Calculated properties

MgCd3SeTe3 (space group No. 156) by r²SCAN-L → hole mass (harmonic mean over directions) 0.324 m_e
Hf2ZnC (space group No. 166), (11-20) surface plane, film 6.5 angstroms in thickness by GGA-PBEsol → density of states within about 0.2 eV of the Fermi level 0.760 states/eV per atom
LiSrBi (space group No. 62), (100) surface plane, film 8.1 angstroms in thickness by r²SCAN → electron affinity 3.17 eV
Cs2PdSb2 (space group No. 63), (010) surface plane, film 15.1 angstroms in thickness by HLE17 → computed band gap 1.03 eV
CuAuO2 (space group P63/mmc), (10-10) surface, 5.2 Å film by optPBE-vdW (remark: doubtful: it includes the strain energy of another functional's geometry) → surface energy 0.29 J/m2
In5AlP3As3 (space group No. 1) by HSE → computed widest gap near the Fermi level 1.259 eV, computed gap between filled and empty levels 1.259 eV
CsCl-type TiRu, Nb on the Ti site, on 1 of 16 sublattice sites by r²SCAN (remark: doubtful) → substitution energy 1.01 eV
Sr3Pt (space group No. 149), La on the Sr site, on 1 of 18 sublattice sites by r²SCAN → substitution energy 0.05 eV